DFT results

rocksalt-structured Ga0.75Sc0.25N with substitutional Y at a cation fraction of 2.08%, stress-free, one quasi-random Ga35Sc12YN48 cell | LDA (remark: the same calculation in r2SCAN+rVV10 missed its lab check) | energy relative to the wurtzite phase: 425.5 meV per formula unit
gaseous HfCpBr2⁻, singlet, anion of: dibromo(cyclopentadienyl)hafnium | ωB97X-D3(BJ) (remark: a ground state's spin is unsure) | Hirshfeld charge on the Hf atom: 0.17 e | Hirshfeld charge on the cyclopentadienyl ligand: -0.49 e | Hirshfeld charge on each Br atom: -0.34 e
reaction cyclo[CH2CH2CH2CHCH2CH2CHCH]* → cod* + H* on Si-terminated IrSi(011) (axes b < a < c), cod: 1,5-cyclooctadiene | r²SCAN+rVV10//rev-vdW-DF2 (remark: the same calculation in rev-vdW-DF2 missed its lab check) | activation barrier from the adsorbed reactant: 1.00 eV
aqueous-phase hydrolysis of the Ge-Si linkage by water in the GeH(GeH3)(SiH3)-SiH3 cluster representing SiGe, 3 further explicit waters, in pure water, direct path with no adduct | B3LYP-D4/C-PCM (remark: this method missed its lab check; ωB97M-V's barriers for Ge and SiGe are far above those from measured etch rates) | Gibbs energy rise at 25 °C (between the two points that set ωB97M-V's barrier): 206.6 kJ/mol
Ru(EtCp)2 adsorbed on bare InP(110), coverage 0.68 per nm², intact | RPBE-D3//r²SCAN+rVV10 (remark: the same calculation in r2SCAN+rVV10 missed its lab check) | adsorption energy (negative if bound): -0.73 eV
H at an interstitial site in amorphous In-Ga-Zn oxide (In:Ga:Zn = 4:1:1 at. ratio), 174-atom sample no. 7 | HISS (remark: a learned potential made the glass; not checked against measurements; corrected for the glass's own relaxation) | transition level below conduction band (+1/-1, between each charge's most stable site, counting only the hydride at -1): -0.48 eV | transition level below conduction band (+1/-1, between each charge's most stable site): -0.48 eV
amorphous HfO2 surface with an OH density of 6.7 nm⁻², tetrakis(dimethylamido)hafnium adsorbed on a full inhibitor layer of (diethylamino)trimethylsilane (bound by SiMe3(NEt2) + H* → SiC3H9* + C4H11N; 2.5 per nm²), 1.19 nm² cell | transition-state theory on r²SCAN+rVV10 (remark: not checked against measurements; one patch of a glass that a learned potential made; with estimated vibrations) | Arrhenius activation energy of molecular desorption (250 °C): 0.77 eV | log10 of the prefactor of molecular desorption in s⁻¹ (250 °C): 19.1 | log10 of the rate constant of molecular desorption in s⁻¹ (150 °C): 9.9 | log10 of the rate constant of molecular desorption in s⁻¹ (250 °C): 11.7 | log10 of the rate constant of molecular desorption in s⁻¹ (350 °C): 12.9
zinc telluride, Si_Zn center | DD-RSH-CAM (remark: a charge may not be stable; spin-orbit coupling matters here, and is left out) | transition level above valence band (0/-2): 2.54 eV | transition level below conduction band (0/-2): 0.27 eV
low-density amorphous InGaZnO4 (5.53 g/cm³), In atom (bonded to 5 O at 2.03 to 2.16 Å), defect-free, quenched sample 8 | r²SCAN with semicore states (remark: such values missed their lab check, which had only other elements; a learned potential made the glass; the sign means little, as η is near 1) | quadrupole coupling C_Q of ¹¹⁵In: 210 MHz
an isolated pair of neutral Si and Zr atoms, lowest electronic state found, relative to the separate atoms | scalar-relativistic ωB97M-V (remark: not checked against measurements) | interaction energy (1.8 Å apart): 0.818 eV | interaction energy (2 Å apart): -1.518 eV | interaction energy (2.2 Å apart): -2.186 eV
Sn replacing In, plus added H, near the interface of an amorphous HfO2 layer on amorphous In2O3, 0.3 Å into the amorphous In2O3 from interface 1 | r2SCAN (remark: one site in one model; its depth differs with its charge; not checked against measurements) | binding energy (positive if bound) relative to a free H atom (Fermi level at the VBM of amorphous In2O3): 4.54 eV | binding energy (positive if bound) relative to a free H atom (Fermi level at mid-gap of amorphous In2O3): 3.98 eV | binding energy (positive if bound) relative to a free H atom (Fermi level at the CBM of amorphous In2O3): 3.42 eV
CH3CCH3 adsorbed on Al-terminated Al3Ti(110) | rev-vdW-DF2 | net Bader charge on the adsorbate: -1.37 e | work function change on adsorption (one adsorbate per 1.4 nm²): 0.03 eV | highest harmonic wavenumber of the adsorbate: 2966 cm-1
HCHO(ads) on β-Mo2N(001) (Mo/N-term.) | optB88-vdW//rev-vdW-DF2 (remark: the same calculation in rev-vdW-DF2 missed its lab check on binding energies) | harmonic free energy of adsorption at 10 Pa (200 °C): -0.99 eV | harmonic free energy of adsorption at 10 Pa (300 °C): -0.72 eV | harmonic free energy of adsorption at 10 Pa (400 °C): -0.46 eV
H at an interstitial site in amorphous In-Ga-Zn oxide (In:Ga:Zn = 2:1:1 at. ratio) | DD-PBE0 (remark: a learned potential made the glass; not checked against measurements; in r2SCAN it would probably ionise first at some sites) | standard deviation over sites of the lowest single-hop barrier (charge -1, H moves among the metals): 0.30 eV
a free-standing (010) film of 6 cation layers cut from polar orthorhombic (Pca21) ZrO2, polar axis c, with 2 HF taken up on each face per 27 Å² cell | r²SCAN+rVV10 (remark: not checked against measurements; sensitive to the arrangement of H) | mean bond length in cation layer 1 (counted from the face with the higher vacuum level): 2.177 Å | mean bond length in cation layer 2 (counted from the face with the higher vacuum level): 2.129 Å | mean bond length in cation layer 3 (counted from the face with the higher vacuum level): 2.140 Å | mean bond length in cation layer 4 (counted from the face with the higher vacuum level): 2.139 Å | mean bond length in cation layer 5 (counted from the face with the higher vacuum level): 2.128 Å | mean bond length in cation layer 6 (counted from the face with the higher vacuum level): 2.171 Å
gas-phase reaction e + TaF5(NH3) → TaF4(NH3) + F⁺ + 2e | r²SCAN-D4//ωB97X-D3(BJ) (remark: not checked against measurements) | thermochemical threshold energy at 0 K: 23.95 eV